Computed values

Task: estimate the r2SCAN+rVV10 result for Ca2CdSb2 (Pnma) (300 K).
Answer: frequency below which heat is carried in 100 nm grains (50%) 41 cm-1 and frequency below which heat is carried in 100 nm grains (90%) 183 cm-1